Simulation summary

With r²SCAN+rVV10, we obtain for the point defect Br_Se (site 1 of 4) in Nb1 S2 Se2 Ta1 (P3m1, No. 156) (doped with 8.33% bromine) (remark: doubtful) a density of states within about 0.4 eV of the Fermi level of 0.627 states/eV per atom.
Calculations on an ultrathin sheet of Hf3 Se7 Te1 Zr1 with PBEsol (remark: doubtful) yield a density of states within about 0.4 eV of the Fermi level of 0.134 states/eV per atom.